| compound | symmetry | system | functional | remark | result |
|---|---|---|---|---|---|
| Cu1 Ta2 W1 | No. 225 | - | LDA | - | density of states within about 0.2 eV of the Fermi level 0.849 states/eV per atom; mean Fermi velocity 3.515 10⁵ m/s |
| Hf1 N4 Ti2 Zr1 | No. 25 | - | SCAN | - | density of states within about 0.2 eV of the Fermi level 0.274 states/eV per atom |
| Al1 As1 Ga2 P2 | No. 164 | at 3 GPa | HSE06 | - | density of states within about 0.2 eV of the Fermi level 0.274 states/eV per atom |
| AgCu2AlS4 | I-42m | - | HSE06 | - | density of states within about 0.2 eV of the Fermi level 0.615 states/eV per atom |
| Mo1 W3 | No. 40 | - | TPSS | doubtful | density of states within about 0.2 eV of the Fermi level 0.359 states/eV per atom |
| Au3 Cu5 | No. 65 | +2.4% biaxial strain in the (001) plane | PBEsol | - | density of states within about 0.2 eV of the Fermi level 0.258 states/eV per atom; energy relative to the unstrained cell 5.686 meV/atom; mean in-plane stress, positive in tension 2.440 GPa |
| Nb1 Ta2 W3 | No. 123 | - | OFR2 | - | density of states within about 0.2 eV of the Fermi level 0.757 states/eV per atom |
| Co1 Si2 Zr2 | No. 12 | +1.6% uniaxial strain along [010], other dimensions held | r2SCAN+rVV10 | - | density of states within about 0.2 eV of the Fermi level 0.671 states/eV per atom; energy relative to the unstrained cell 3.359 meV/atom; uniaxial stress, positive in tension 4.210 GPa |